First-principles data

- Pd2Pt3Zn (space group Fddd): r²SCAN CIELAB lightness 86, a* 1, b* (CIELAB color) 4, chroma C* 4
- Hf<sub>2</sub>Fe<sub>3</sub>Co (space group R-3m, rhombohedral): r²SCAN CIELAB lightness 82, a* -1, b* (CIELAB color) 4, chroma C* 4
- CaLaCuGa (space group F-43m): r²SCAN CIELAB lightness 81, a* -4, b* (CIELAB color) -3, chroma C* 5
- SrSc<sub>4</sub>Pd<sub>5</sub> (space group P4/mmm, tetragonal): r²SCAN CIELAB lightness 73, a* 4, b* (CIELAB color) 17, chroma C* 17
- Ca<sub>2</sub>AuZn<sub>5</sub> (space group Cmcm, orthorhombic): r²SCAN CIELAB lightness 89, a* 0.00, b* (CIELAB color) 3, chroma C* 3
- PdCuAg<sub>2</sub> (space group P4/mmm, tetragonal): r²SCAN CIELAB lightness 81, a* 2, b* (CIELAB color) 8, chroma C* 9
- Ba<sub>2</sub>Pt<sub>3</sub>AuBi<sub>4</sub> (space group P-4m2, tetragonal): r²SCAN+rVV10 CIELAB lightness 75, a* 1, b* (CIELAB color) 5, chroma C* 5
- TiPd6Sn (space group P4/mmm): r²SCAN CIELAB lightness 85, a* -3, b* (CIELAB color) 4, chroma C* 5
- ordered HfIn<sub>0.5</sub>Al<sub>0.5</sub> (space group P4/mmm, tetragonal): r²SCAN CIELAB lightness 74, a* 2, b* (CIELAB color) 0.00, chroma C* 2
- inverse Heusler Fe<sub>2</sub>CoGa: r²SCAN CIELAB lightness 82, a* -2, b* (CIELAB color) 5, chroma C* 5
- MgZr<sub>2</sub>Ni (space group P4mm, tetragonal): r²SCAN CIELAB lightness 81, a* 2, b* (CIELAB color) 2, chroma C* 3
- RhPt<sub>2</sub>Ag (space group P4/mmm, tetragonal): r²SCAN CIELAB lightness 87, a* 0.00, b* (CIELAB color) 4, chroma C* 4
- TiTeS (space group P21/m): r²SCAN+rVV10 CIELAB lightness 66, a* 6, b* (CIELAB color) 5, chroma C* 8
- Ba<sub>2</sub>IrPt<sub>3</sub>Sn<sub>4</sub> (space group P-4m2, tetragonal): r²SCAN CIELAB lightness 79, a* 2, b* (CIELAB color) 11, chroma C* 11
- LaNi<sub>5</sub>Zn<sub>7</sub> (space group Imm2, orthorhombic): r²SCAN CIELAB lightness 81, a* 1, b* (CIELAB color) 4, chroma C* 4
- Ca<sub>2</sub>Pd<sub>2</sub>Sn<sub>3</sub> (space group C2/m, monoclinic): r²SCAN CIELAB lightness 79, a* 2, b* (CIELAB color) 2, chroma C* 3
- Mg<sub>5</sub>Pt<sub>4</sub>Ge (space group P4/mmm, tetragonal): r²SCAN CIELAB lightness 90, a* -1, b* (CIELAB color) 5, chroma C* 5
- ZrNiAl<sub>4</sub> (space group Cmcm, orthorhombic): r²SCAN CIELAB lightness 81, a* -3, b* (CIELAB color) 1, chroma C* 3
- TaV<sub>2</sub>Mo<sub>8</sub> (space group C2/m, monoclinic): r²SCAN CIELAB lightness 81, a* 0.00, b* (CIELAB color) 1, chroma C* 1
- La<sub>2</sub>NiAg<sub>3</sub> (space group Pmm2, orthorhombic): r²SCAN CIELAB lightness 78, a* 1, b* (CIELAB color) -2, chroma C* 2
- La3Ni2Si4 (space group C2/m): r²SCAN CIELAB lightness 75, a* -2, b* (CIELAB color) 4, chroma C* 5
- Pr<sub>2</sub>Co<sub>2</sub>Al (space group C2/c, monoclinic): r²SCAN CIELAB lightness 81, a* 1, b* (CIELAB color) 0.00, chroma C* 1
- CaPt<sub>2</sub>Sn<sub>2</sub> (space group P2<sub>1</sub>/m, monoclinic): r²SCAN CIELAB lightness 84, a* -1, b* (CIELAB color) 11, chroma C* 11
- CaLa<sub>2</sub>CBi (space group P4/mmm, tetragonal): r²SCAN+rVV10 CIELAB lightness 65, a* -1, b* (CIELAB color) -5, chroma C* 5
- YRh4Bi (space group F-43m): r²SCAN CIELAB lightness 84, a* 0.00, b* (CIELAB color) 8, chroma C* 8
- Hf<sub>4</sub>NiIr<sub>3</sub> (space group I4/mmm, tetragonal): r²SCAN CIELAB lightness 72, a* 4, b* (CIELAB color) 9, chroma C* 10
- Cu<sub>5</sub>ZnGa<sub>2</sub> (space group I4/mmm, tetragonal): r²SCAN CIELAB lightness 84, a* 0.00, b* (CIELAB color) 0.00, chroma C* 0.00
- CaYGa<sub>3</sub> (space group Cmcm, orthorhombic): r²SCAN CIELAB lightness 75, a* -6, b* (CIELAB color) 6, chroma C* 9
- Hf<sub>4</sub>PdAu (space group P4/mmm, tetragonal): r²SCAN CIELAB lightness 79, a* 1, b* (CIELAB color) 4, chroma C* 4
- Mg3Au4Ga4 (space group Immm): r²SCAN CIELAB lightness 85, a* 2, b* (CIELAB color) 2, chroma C* 3
- Rh<sub>2</sub>Al<sub>8</sub>Ge (space group C2/m, monoclinic): r²SCAN CIELAB lightness 82, a* 1, b* (CIELAB color) -2, chroma C* 2
- Ca<sub>2</sub>Ni<sub>3</sub>P<sub>4</sub> (space group P-4m2, tetragonal): r²SCAN CIELAB lightness 67, a* -6, b* (CIELAB color) 0.00, chroma C* 6